{"compound": "Al(C2H5)I2(a) → AlI2(a) + C2H5(a), Al3Sc(111), Al/Sc termination", "method": "optB88-vdW//rev-vdW-DF2", "remark": "this method puts whole depositions too far uphill", "ΔrE for separately adsorbed species [eV]": 0.51}
{"compound": "gas-phase DEA reaction RuH(CO)2 + e⁻ → Ru(CO)2⁻ + H", "method": "PBE0-D3(BJ)//ωB97X-D3(BJ)", "remark": "not checked against measurements", "thermochemical onset at 0 K [eV]": 1.27}
{"compound": "zinc-blende AlAs", "system": "Zr_Al", "method": "DD-RSH-CAM", "remark": "less sure for a partly filled d or f shell; this method missed its lab check", "(+/0) defect level above the top of the valence band [eV]": 1.60, "(+/0) defect level below the bottom of the conduction band [eV]": 0.64}
{"compound": "low-density amorphous InGaZnO4 (5.24 g/cm³)", "system": "Ga atom (bonded to 4 O; 2.39 Å from the defect) at an O vacancy holding two H (charge +2; as one H on metal and a hydroxyl; the missing O was bonded to 2 In and 2 Zn; nearest metals Zn at 1.9 Å, Zn at 2.0 Å, In at 2.3 Å, In at 2.7 Å and Ga at 3.5 Å)", "method": "LAK on r2SCAN geometries", "remark": "such values missed their lab check; a learned potential made the glass", "⁷¹Ga quadrupole coupling constant (C_Q) [MHz]": 13.2}